compound  space group  case  theory  remark  result  measured
WNbO₄ (tungsten niobium oxide)  Pmmm  constrained to the WIrO₄ lattice  DFT (r2SCAN)  doubtful: the average over energy may be far from the value at the Fermi level itself, and can even change the other way  density of states N(E) averaged over approximately EF ± 0.4 eV 0.613 states/eV per atom  -
MgMn₆Sn₆ intermetallic  P6/mmm  NM calculation  DFT-PBE  doubtful  density of states N(E) averaged over approximately EF ± 0.4 eV 1.560 states/eV per atom  -
CoAgAl₂ intermetallic  P4/mmm  opposite spins on successive (001) layers  DFT-PBEsol  -  density of states N(E) averaged over approximately EF ± 0.4 eV 0.377 states/eV per atom; largest single-site spin moment (m_max) 0.536 μB; energy difference ΔE relative to the calculation started from ferromagnetic (FM) order -2.53 meV per Co atom  -
MnNi  Amm2  +3% uniaxial strain along [010]  optB88-vdW  doubtful: the average over energy may be far from the value at the Fermi level itself, and can even change the other way  density of states N(E) averaged over approximately EF ± 0.4 eV 1.256 states/eV per atom  -
HfTi₆N₇ (hafnium titanium nitride)  C2/m  -  DFT-PBE  -  density of states N(E) averaged over approximately EF ± 0.4 eV 0.412 states/eV per atom  -
MnS2  Pa-3  -  rev-vdW-DF2  -  density of states N(E) averaged over approximately EF ± 0.4 eV 0.625 states/eV per atom; spin polarization P close to the Fermi level -94.57 %; largest single-site spin moment (m_max) 1.102 μB  MnS2 (pyrite, Pa-3): ordered moment = 5 μB (for Mn)
Sr₂Hf₂Pb₂Bi intermetallic  Cc  shear strain of +4.5% between the [001] and [010] directions  DFT-PBE  -  density of states N(E) averaged over approximately EF ± 0.4 eV 0.729 states/eV per atom; strain energy 2.353 meV/atom; shear component of the stress tensor 0.553 GPa  -
ZrTaTi₆Si₈ (zirconium tantalum titanium silicide)  Pmm2  -  RPBE  -  density of states N(E) averaged over approximately EF ± 0.4 eV 0.605 states/eV per atom  -
TiCoSi (titanium cobalt silicide)  Pnma  shear strain of +3.6% between the [100] and [010] directions  DFT-PBEsol  -  density of states N(E) averaged over approximately EF ± 0.4 eV 0.767 states/eV per atom; strain energy 6.908 meV/atom; shear component of the stress tensor 4.835 GPa  -
AlCo₃ intermetallic  P6̄m2  pressurized to 20 GPa  DFT-PBEsol  -  density of states N(E) averaged over approximately EF ± 0.4 eV 0.814 states/eV per atom; largest single-site spin moment (m_max) 1.521 μB  -
MoSi7C8  R3m  at 2 GPa  GFN1-xTB (tight binding)  -  density of states N(E) averaged over approximately EF ± 0.4 eV 0.197 states/eV per atom  -
SiC (silicon carbide)  P3m1  -  r2SCAN+D3(BJ)  -  density of states N(E) averaged over approximately EF ± 0.4 eV 0.105 states/eV per atom  -
YScTa2Ga4As4  C222  +2% uniaxial strain along [100]  DFT-PBE  -  density of states N(E) averaged over approximately EF ± 0.4 eV 0.435 states/eV per atom  -
W₃ReFe₈ intermetallic  P3m1  -  DFT-PBE  doubtful  density of states N(E) averaged over approximately EF ± 0.4 eV 1.135 states/eV per atom; spin polarization P close to the Fermi level 4.21 %; largest single-site spin moment (m_max) 1.211 μB  -
Si₆C₅Ge  P3m1  -  r2SCAN+rVV10  -  density of states N(E) averaged over approximately EF ± 0.4 eV 0.134 states/eV per atom  -
RuCo₂NiSi₈ (ruthenium cobalt nickel silicide)  P2/m  -3.6% biaxial (100) strain at constant perpendicular cell length  DFT-PBE  -  density of states N(E) averaged over approximately EF ± 0.4 eV 0.319 states/eV per atom; strain energy 45.76 meV/atom; mean in-plane stress (negative in compression) -16.50 GPa  -
VTaO₂Se₂  Cmmm  -  DFT-PBE  doubtful: the average over energy may be far from the value at the Fermi level itself, and can even change the other way  density of states N(E) averaged over approximately EF ± 0.4 eV 0.496 states/eV per atom  -
HfTi2N3  P21/m  -  DFT-PBE  -  density of states N(E) averaged over approximately EF ± 0.4 eV 0.403 states/eV per atom; relative energy vs. P2/m ordering -6.545 meV/atom; arithmetic mean of the Voigt and Reuss shear moduli 166.7 GPa; Young's modulus (Voigt–Reuss–Hill average) 411.7 GPa; maximum phonon frequency at Γ (simulation cell) 588.2 cm-1; VRH Poisson's ratio 0.235  -
CdMnPI  Cm  -2% (001) biaxial strain  optB86b-vdW  -  density of states N(E) averaged over approximately EF ± 0.4 eV 0.381 states/eV per atom; largest single-site spin moment (m_max) 3.312 μB  -
WMo₂ReS₈ (tungsten molybdenum rhenium sulfide)  P3m1  -  optB88-vdW  -  density of states N(E) averaged over approximately EF ± 0.4 eV 0.254 states/eV per atom; spin polarization P close to the Fermi level 9.05 %; largest single-site spin moment (m_max) 0.231 μB  -
γ′-Fe4C  Pm-3m  no spin  WC  -  density of states N(E) averaged over approximately EF ± 0.4 eV 2.015 states/eV per atom  -
La₅Sn₃ intermetallic  P6₃/mcm  -  RPBE  -  density of states N(E) averaged over approximately EF ± 0.4 eV 1.084 states/eV per atom  -
WTiV₂O₈ (tungsten titanium vanadium oxide)  P2/m  pressurized to 8 GPa  revPBE  -  density of states N(E) averaged over approximately EF ± 0.4 eV 0.445 states/eV per atom; spin polarization P close to the Fermi level 77.83 %; largest single-site spin moment (m_max) 1.324 μB  -
WMo₂ReTe₈ (tungsten molybdenum rhenium telluride)  Pmm2  -  rev-vdW-DF2  -  density of states N(E) averaged over approximately EF ± 0.4 eV 0.236 states/eV per atom  -